Simulation summary

aluminum nitride, C interstitial defect (C_i), charge 0, spin 1, about Cs symmetry, nucleus: Al with 4 N at 1.87 to 1.90 Å, 4.59 Å from the atom with the most spin, mean of 2 alike by r2SCAN on HSE06 geometries (remark: the ground state is unsure) => quadrupole coupling eQVzz/h of ²⁷Al 2.38 MHz, net spin on the atom (in its Voronoi cell) 0.005 electrons
α-alumina (space group R-3c), N–N complex (NO–NO), charge +2, spin 1, about C1 symmetry, nucleus: Al with 5 O at 1.85 to 1.97 Å and 1 N at 2.01 Å, 2.79 Å from the atom with the most spin by PBEsol on HSE06 geometries => quadrupole coupling eQVzz/h of ²⁷Al 3.43 MHz, net spin on the atom (in its Voronoi cell) 0.037 electrons